Computed values

Q: What does LAK give for a free-standing 2D crystal of rhombohedral GeSb2Se2Te2 (R3m, no. 160) (2 monolayers) (remark: doubtful)?
A: The ionization energy is 5.6 eV.

Task: estimate the PBEsol result for the (010) surface plane of monoclinic STe2Zn3 (Cm, no. 8) (film thickness 6.3 Å).
Answer: ionization energy 5.3 eV

Q: What does r2SCAN+rVV10 give for a sheet of GeBiSbTe4 (R3m) (2 layers) (remark: doubtful)?
A: The ionization energy is 4.3 eV.

Q: What does PBEsol give for the (11-20) surface of InGaPAs (P3m1) (8.1 Å film)?
A: The ionization energy is 5.2 eV.

Q: What does PBEsol give for a (010)-oriented film of HfO4Zr (~7 Å thick ({100} of the parent tetragonal lattice), outermost O replaced by Se)?
A: The ionization energy is 4.5 eV.

Q: What does PBEsol give for the (110) surface plane of tetragonal InN5Sc3Y (I4mm, no. 107) (film thickness 9.2 Å)?
A: The ionization energy is 3.6 eV.

Task: estimate the r2SCAN result for a free-standing 2D crystal of Bi2S3Sb2SeTe2.
Answer: ionization energy 5.5 eV

Q: What does PBEsol give for the (110) surface plane of orthorhombic BC2N (P222_1, no. 17) (film thickness 7.7 Å)?
A: The ionization energy is 5.3 eV.

Q: What does optB88-vdW give for the (11-20) surface of anti-CdCl2-type Cs2O (R-3m) (10.3 Å film)?
A: The ionization energy is 2.5 eV.

Q: What does HSE06@PBE give for the (001) surface plane of pyrite-type GeO2 (film thickness 7.1 Å)?
A: The ionization energy is 9.3 eV.

As measured, ZnTe (phase not stated) has an ionisation energy of 5.76 eV (photothreshold).
Task: estimate the PBE result for the (10-10) surface of wurtzite ZnTe (P63mc) (14.8 Å film).
Answer: ionization energy 5.2 eV

Task: estimate the HSE06@PBE result for the (001) surface plane of CaC2-type BaO2 (film thickness 10.1 Å).
Answer: ionization energy 5.7 eV

Q: What does HSE06@PBE give for a sheet of PtTe2?
A: The ionization energy is 4.9 eV.

Q: What does HSE06@PBE give for a sheet of Sn3S5Se (R3) (3 layers) (remark: doubtful)?
A: The ionization energy is 7.2 eV.

Q: What does PBE+D3(BJ) give for a free-standing 2D crystal of CdI2-type I2Mg (3 monolayers)?
A: The ionization energy is 6.3 eV.

Task: estimate the LAK result for a free-standing 2D crystal of BiGeSbSe2Te2.
Answer: ionization energy 5.7 eV

Measurements on the (110) surface of AlSb (F-43m) find an ionisation energy of 5.22 eV (single crystal, (110) face, 2e+17 carriers per cm³, 300 K, p-type, photoemission threshold).
Task: estimate the PBEsol result for the (110) surface plane of B3 AlSb (film thickness 15.2 Å).
Answer: ionization energy 4.8 eV

Q: What does HSE06@PBE give for the (11-20) surface plane of rhombohedral AlGaP2 (R3m, no. 160) (film thickness 5.8 Å)?
A: The ionization energy is 6.0 eV.

Q: What does HSEsol give for a free-standing 2D crystal of BrCrO?
A: The ionization energy is 6.9 eV.

Task: estimate the PBE result for the (11-20) surface plane of trigonal As2BaHgSr (P3m1, no. 156) (film thickness 4.6 Å).
Answer: ionization energy 3.9 eV

Task: estimate the r2SCAN+rVV10 result for a free-standing 2D crystal of rhombohedral GeSb2Te4 (R3m, no. 160) (layer count 1) (remark: doubtful).
Answer: ionization energy 4.7 eV

Q: What does HSE06@PBE give for a sheet of SnSSe (C2/m) (3 layers)?
A: The ionization energy is 6.5 eV.

Q: What does PBEsol give for the (11-20) surface of BaCd2P2 (P-3m1) (4.5 Å film)?
A: The ionization energy is 4.0 eV.

Task: estimate the PBEsol result for the (100) surface plane of orthorhombic NbO5Ta (Pmn2_1, no. 31) (film thickness 5.8 Å).
Answer: ionization energy 6.0 eV